Computed values

formula	symmetry	system	functional	result
cubic GaMo4Se8	-	neutral V_Se, 16e site (0.14, 0.14, 0.14), under Se-rich conditions	r²SCAN	unrelaxed defect formation energy 3.70 eV; total magnetic moment change ΔM 0.0 Bohr magnetons
Ba2Ga6O11	Pnnm	Ga_i	r2SCAN with HSE06 band edges	unpaired electron number in the q = +3 state 0.00; unpaired electron number in the q = +1 state 0.00; unpaired electron number in the q = 0 state 1
ordered Hf0.5Zr0.5O2	Pc	Si_Hf-V_O complex, modeled as an ordered alloy	PBE0	(2+/0) charge transition level above the VBM 4.52 eV; acceptor ionization energy (0/-) 5.15 eV; (-/2-) charge transition level above the VBM 5.20 eV
Y2MoO6(110) surface	C2/c	terminated by a half-occupied layer of O, with O, O, Mo, 2 O, Y, a half-occupied layer of O and Y beneath, from the bulk band edges	r²SCAN	electron affinity 5.69 eV